First-principles data

Task: estimate the r2SCAN+rVV10 result for Ge1 Se6 Si2 [Ibam].
Answer: formation energy per atom -0.41 eV per atom

Task: estimate the r2SCAN+rVV10 result for Nb3WSe8 [P63/mmc].
Answer: formation energy per atom -0.90 eV per atom

Q: What does DFT-r2SCAN give for Ru1 S1 Se1 [P2₁3]?
A: The formation energy per atom is -0.60 eV per atom.

Q: What does DFT-r2SCAN give for the cerium manganese ruthenium germanide CeMnRuGe₂ [I4̄m2]?
A: The formation energy per atom is -0.65 eV per atom.

Q: What does r2SCANh give for the scandium molybdenum oxide Sc₂MoO₆ [P4₂/mnm]?
A: The formation energy per atom is -3.06 eV per atom.

Q: What does r2SCAN+rVV10 give for Ir4Sn5 [P-4c2]?
A: The formation energy per atom is -0.23 eV per atom.

Task: estimate the DFT-r2SCAN result for Hf3Cu4Si4 [Immm].
Answer: formation energy per atom -0.54 eV per atom

Task: estimate the r2SCAN+rVV10 result for Cl3 N1 Pr2 [Ibam].
Answer: formation energy per atom -2.48 eV per atom

Task: estimate the DFT-r2SCAN result for the gold tantalum sulfide AuTaS₂ [P6̄m2].
Answer: formation energy per atom -0.90 eV per atom

Q: What does DFT-HSE06 give for the magnesium zinc oxide MgZn₇O₈ [Cm]?
A: The formation energy per atom is -1.69 eV per atom.

Task: estimate the DFT-r2SCAN result for Sr3Ru4Ge4 [I-43m].
Answer: formation energy per atom -0.51 eV per atom

Task: estimate the DFT-HSE06 result for the samarium thulium oxide Sm₃TmO₆ [R3̄].
Answer: formation energy per atom -3.63 eV per atom